formula; symmetry; case; functional; remark; result
CaO; Fm-3m; in tension along [100], other stresses relaxed; RPBE; "the same calculation in r2SCAN missed its lab check; in r2SCAN an instability sets in before the peak"; ideal tensile strength (first maximum of the true stress) 8.93 GPa
Sn; No. 141; β-Sn structure, uniaxial tension along [100], other stress components relaxed; GGA-PBEsol; "the same calculation in r2SCAN missed its lab check; so low a stress is rough, and there may be a later peak; the functionals may not fail in the same way; the crystal gives way abruptly"; ideal tensile strength (first maximum of the true stress) 0.53 GPa
CdTe; F-43m; in tension along [210], other stresses relaxed; HSE06 on r2SCAN geometries; "the same calculation in r2SCAN missed its lab check; a rough estimate, from a coarse k-mesh"; ideal strength in tension, estimated at the strain where the r2SCAN stress peaks 6.41 GPa
PtAl2; No. 225; cubic fluorite phase, [211] tensile loading, zero lateral and shear stresses; GGA-PBEsol; "the same calculation in r2SCAN missed its lab check; in r2SCAN an instability sets in before the peak"; ideal tensile strength (first maximum of the true stress) 7.15 GPa
SiC; No. 186; 6H, uniaxial tensile stress along [2-1-10]; r²SCAN; this method missed its lab check; "ideal tensile strength (first maximum of the true stress) 59.0 GPa; ideal strength normalized by Young's modulus 0.118"
Σ9 (221)[1-10] symmetric tilt grain boundary in face-centred cubic Al with Cd replacing Al at the boundary; -; GB area per Cd atom 0.48 nm², pulled perpendicular to the GB at 0 K with Poisson contraction suppressed, GBs spaced 14 Å apart in a 80-site bicrystal of minimum transverse size 5.6 Å; r²SCAN; "not checked against measurements; usually a few % past an instability"; ideal strength in tension, taken as the highest normal stress 9.7 GPa
interstitial C at the Σ5 (310)[001] symmetric tilt grain boundary in bcc Mo; -; one C atom per 0.31 nm² of boundary, pulled along its normal at 0 K with the lateral lattice held, 52-site bicrystal 5.2 Å across at its narrowest with boundaries 13 Å apart; GGA-PBEsol; "not checked against measurements; usually a few % past an instability"; ideal strength in tension, taken as the highest normal stress 34.0 GPa